PtNb, (100)-oriented film, ~9 Å thick, outermost Nb replaced by Ti by SCAN+rVV10 → calculated VBM–CBM gap 0.0 eV